Simulation summary

WMo (P-1) was studied in r²SCAN, where its modulus of rigidity equals 143 GPa, its Young's modulus of elasticity equals 370 GPa, its lateral contraction ratio ν equals 0.29, its density ρ equals 14.7 g/cm^3, its bulk modulus of elasticity equals 296 GPa and its universal anisotropy index (5G_V/G_R + K_V/K_R − 6) equals 0.11. orthorhombic Rh3Ni3Sc2 (Pmmm, no. 47) was studied in r²SCAN, where its modulus of rigidity equals 71.4 GPa, its Young's modulus of elasticity equals 188 GPa, its lateral contraction ratio ν equals 0.32, its density ρ equals 8.68 g/cm^3, its bulk modulus of elasticity equals 174 GPa and its universal anisotropy index (5G_V/G_R + K_V/K_R − 6) equals 1.2. Within r²SCAN+rVV10, tetragonal PbTl3Cl5 (P4_1, no. 76) is found to have a modulus of rigidity of 7.9 GPa, a Young's modulus of elasticity of 21.6 GPa, a lateral contraction ratio ν of 0.36, a density ρ of 6.45 g/cm^3, a bulk modulus of elasticity of 26.0 GPa and a universal anisotropy index (5G_V/G_R + K_V/K_R − 6) of 1.0. Within r²SCAN, tetragonal CrPd2Se4 (P4_122, no. 91) is found to have a modulus of rigidity of 20.7 GPa, a Young's modulus of elasticity of 57.6 GPa, a lateral contraction ratio ν of 0.39, a density ρ of 6.64 g/cm^3, a bulk modulus of elasticity of 88.8 GPa and a universal anisotropy index (5G_V/G_R + K_V/K_R − 6) of 0.03.